First-principles data

With r2SCAN+U, we obtain for Cu2Ti3SbP6O24 (R3) a nearest neighbours (P–O) of 1.50 Å, a nearest neighbours (Ti–O) of 1.90 Å, a nearest neighbours (Sb–O) of 1.95 Å and a nearest neighbours (Cu–O) of 2.22 Å. Calculations on Ga2Pt2Pd (C2/m) with r²SCAN yield a width of hyperbolic range of 0.00 eV and a mean interband ε2 from 800 to 2500 nm of 29. Calculations on CuBaTe2Se4 (I-42m) with r2SCAN+rVV10 yield a quadrupole coupling size (Cu) of 5.46 MHz, a highest NQR line (Cu) of 2.73 MHz, a field gradient Vzz (Te) of -66.1 ×10²¹ V/m², a field gradient's asymmetry (Te) of 0.00, a field gradient Vzz (Se) of 38.7 ×10²¹ V/m² and a field gradient's asymmetry (Se) of 0.44. Calculations on Cd2Cs (Imma) with r²SCAN yield a reflectance (450 nm) of 56 %, a reflectance (550 nm) of 49 %, a reflectance (633 nm) of 44 % and a reflectance (650 nm) of 43 %.